According to DFT (LDA), Zr<sub>2</sub>Ge in I4/mcm has a cell volume per atom of 18.9 Å3/atom.
At the DFT-PBEsol level, LiTlO<sub>2</sub> in P3m1 shows a cell volume per atom of 12.9 Å3/atom.
According to MACE-MPA-0+D3(BJ) (machine-learned potential), In2GaAlAs2P2 in Cm has a cell volume per atom of 24.2 Å3/atom.
At the SevenNet-l3i5 (machine-learned potential) level, Mn<sub>4</sub>Al<sub>4</sub>SiGe<sub>3</sub> in I4mm shows a cell volume per atom of 14.7 Å3/atom.
At the DFT-r2SCAN level, HfIr<sub>2</sub>In in Fm-3m shows a cell volume per atom of 17.0 Å3/atom.
At the DFT-HSE06 level, MgLi2SnTe4 in I-4 shows a cell volume per atom of 32.9 Å3/atom.
At the DFT-PBEsol level, Ga<sub>3</sub>PSb<sub>2</sub> in P3m1 shows a cell volume per atom of 25.6 Å3/atom.
At the r2SCAN+D4 level, Ag<sub>5</sub>Cu<sub>3</sub> in P4/mmm (+1.5% uniaxial strain along [110]) shows a cell volume per atom of 15.0 Å3/atom.